compound	system	method	remark	migration barrier of the pair of substitutional Zr and a vacancy on Cu sites (along [-101]) [eV]	migration barrier of the pair of substitutional Zr and a vacancy on Cu sites (along [1-21]) [eV]
Zr diffusion along the coincidence interface of Cu(111) with Al-terminated α-Al2O3(0001)	matched at 13:4 surface cells, rotated by 13.9°, Al2O3 strained by -4.2% and -4.2%	DFT (r2SCAN)	this method missed its lab check; an idealized interface; the cell's two interfaces act on each other across the thin layer	2.87	2.87